Computed values

At the DFT (r2SCAN) level, Cu substituting for Ni in MnFe2NiB2 (space group Fmm2) (1 in 6) shows an a-axis length of 4.242 Å, a b-axis length of 7.238 Å, a cell parameter along the c axis of 7.222 Å, a doped-site bond distance d_avg, averaged over the 15 nearest neighbours of 2.529 Å and a relative change in volume per atom of 0.329 %.

According to WC, Ta4Ti2NbVB8 (space group C2/m) (remark: doubtful: it includes the strain energy of another functional's geometry) has an energy of mixing ΔE_mix (reference states: Ta2TiVB4 and Ta2TiNbB4, both in space group P2/m) of 5.094 meV per atom.

According to DFT (LDA), GaRu3 (space group P63/mmc) has an electronic DOS in a window of about ±0.2 eV centered on the Fermi energy of 1.487 states/eV per atom and a maximum spin magnetic moment on a single atom of 0.000 Bohr magnetons.

According to RPBE, the (11-20) surface of A-type Y2O3 (space group P-3m1) (7.3 Å film) has an electron affinity of 0.95 eV. In experiments on Y2O3 (Ia-3), the electron affinity is 1.84 eV.

At the DFT (PBEsol) level, TaNbCP (space group P-6m2) shows a minimum optical phonon frequency ω_min at the Γ point (imaginary modes negative) of 120.7 cm-1.

At the DFT (PBEsol) level, SmMn2Si2 (space group I4/mmm) (remark: doubtful) shows an electronic DOS in a window of about ±0.4 eV centered on the Fermi energy of 1.763 states/eV per atom and a DOS spin polarization near EF of 58.26 %.

According to DFT (PBE), a (110) slab of AlN (space group F-43m) (18.6 Å thick film) has an electron affinity of 2.90 eV. Experimentally, AlN (wurtzite, P63mc) has an electron affinity of 1.9 eV (298 K).

According to MACE-MPA-0 (machine-learned potential), Bi2CdO6 (space group Pmn21) has a Hill-averaged shear modulus GH of 45.61 GPa, an isotropic Young's modulus in the Voigt–Reuss–Hill (VRH) scheme of 116.6 GPa, a maximum phonon frequency at Γ (simulation cell) of 659.6 cm-1, a νH of 0.278, a longitudinal wave velocity of the polycrystalline aggregate of 4.378 km/s and a polycrystalline transverse sound velocity of 2.429 km/s.

According to DFT (PBE), the (110) surface of CoNiSi (space group F-43m) (3.8 Å film) has a work function of 4.48 eV.

At the DFT (PBE) level, the point defect Ir_Ru in anduoite (As2Ru) (1 out of 8) shows a theoretical maximum gap around the Fermi energy of 0.419 eV and a theoretical highest occupied to lowest unoccupied eigenvalue gap of 0.000 eV. When undoped As2Ru (Pnnm) is measured, the band gap is 0.8 eV.

According to DFT (PBEsol), a (001) slab of Ruddlesden-Popper O4Sr2Ti (space group I4/mmm) (6.3 Å thick film) has an ionization potential of 4.07 eV.

At the DFT (PBEsol) level, Sc2InGaO6 (space group R3) shows an ε(0) of 17.6.

According to DFT (PBE), the point defect H_i⁰ in As2CCa2Y2 (space group P-6m2) (28-atom supercell) (remark: doubtful: the average over energy may be far from the value at the Fermi level itself, and can even change the other way) has an electronic DOS in a window of about ±0.4 eV centered on the Fermi energy of 0.182 states/eV per atom.

At the HSE06@PBE level, the point defect V_I⁰ (2-fold site) in AuI4Li (space group P21/c) (24-atom supercell) shows a theoretical maximum gap around the Fermi energy of 2.073 eV, a theoretical highest occupied to lowest unoccupied eigenvalue gap of 0.543 eV, a total spin magnetic moment of the cell of 1 Bohr magnetons and a maximum spin magnetic moment on a single atom of 0.185 Bohr magnetons.

At the DFT (LDA) level, a (001) slab of alpha-cristobalite O2Si (space group P41212) (7.1 Å thick film) shows an electron affinity of 4.96 eV. When O2Si (phase not stated) is measured, the electron affinity is 0.9 eV.

According to PBEsol+D3(BJ), a (10-10)-oriented film of CdTe (approx. thickness 12 Å, Se instead of the outermost Te) has an electron affinity of 4.55 eV.

According to PBE0@PBE, a (110) slab of zinc-blende GaP (space group F-43m) (7.8 Å thick film) has a theoretical electronic band gap of 2.62 eV. When bulk GaP (cubic, F-43m) is measured, the band gap is 2.26 eV (300 K).

According to WC, a neutral N vacancy (next to 6 Li and 1 Mo) in Li12WMoN8 (space group P-4m2) (44-atom cell) has a total spin magnetic moment of the cell of 1 Bohr magnetons and a maximum spin magnetic moment on a single atom of 0.394 Bohr magnetons.

At the DFT (LDA) level, the point defect Ge_Zr⁰ (next to 4 Ge, 4 S and 1 Se) in ordered ZrGeSe0.5S0.5 (space group P4mm) (24-atom supercell) shows an average outward movement of the atoms coordinating the defect site of 0.042 Å and a maximum host-atom displacement of 0.073 Å.

At the DFT (PBEsol) level, CeGe2Ni2 (space group I4/mmm) shows an electronic DOS in a window of about ±0.2 eV centered on the Fermi energy of 1.381 states/eV per atom.

According to hybrid DFT (HSE06), ordered InTe0.5Se0.5 (space group P63mc) has a theoretical electronic band gap of 0.87 eV.

According to DFT (PBE), a (110) slab of B1 ClNa (16.1 Å thick film) has a theoretical electronic band gap of 4.33 eV. In experiments on bulk ClNa (ClNa type, Fm-3m), the band gap is 8.5 eV.

According to DFT (PBE), IrCoGeSi (space group P21) has a bulk modulus of 168 GPa.

According to SevenNet-l3i5 (machine-learned potential), the point defect F_N (site 2 of 2) in NNbTa (space group P31m) (1 out of 9) has a substitution energy E_sub of 0.95 eV.

At the HSE06+D3(BJ)-ATM level, a (11-20)-oriented film of ordered Mg0.5Zn0.5Se (approx. thickness: 8 Å, orientation: {110} (parent cubic basis), substitution: Te for outermost Se) shows an electron affinity of 3.21 eV.

According to hybrid DFT (HSE06), the point defect Si_Al (site 8 of 8) in ordered AlSe0.875S0.125 (space group Cm) (1 out of 16) has a theoretical maximum gap around the Fermi energy of 1.655 eV and a theoretical highest occupied to lowest unoccupied eigenvalue gap of 0.000 eV.

At the DFT (PBEsol) level, the point defect Nb_W (next to 6 Se) in ordered W0.5Mo0.5S0.5Se1.5 (space group P3m1) (16.7% Nb doping) shows a theoretical maximum gap around the Fermi energy of 0.497 eV and a theoretical highest occupied to lowest unoccupied eigenvalue gap of 0.000 eV.

According to DFT (LDA), CaZrGa2Pb2 (space group Amm2) (remark: doubtful: it includes the strain energy of another functional's geometry) has an enthalpy of formation of -0.28 eV atom⁻¹.

According to DFT (PBEsol), In substituting for Sn in CdSnSb2 (space group I-42d) (under +0.75% of biaxial strain in the (001) plane, 12.5% In) has an a-axis length of 6.545 Å, a doped-site bond distance d_avg, averaged over the 4 nearest neighbours of 2.814 Å and a relative change in volume per atom of -0.313 %.

According to DFT (PBEsol), the point defect V_Ag⁰ in L12 AgCu3 (space group Pm-3m) (32-atom supercell) has an electronic DOS in a window of about ±0.4 eV centered on the Fermi energy of 0.313 states/eV per atom.

According to DFT (PBE), a (11-20) slab of LuNaS2 (space group R-3m) (7.7 Å thick film) has a theoretical electronic band gap of 2.51 eV.

According to DFT (PBE), a (001) slab of GaO3Sc (space group C2/m) (11.7 Å thick film) has a theoretical electronic band gap of 2.51 eV.